Simulation summary

triclinic AlPS3Se (P1), (001) in-plane biaxial strain of +1.6%
functional: PBEsol0
calculated E_gap: 3.78 eV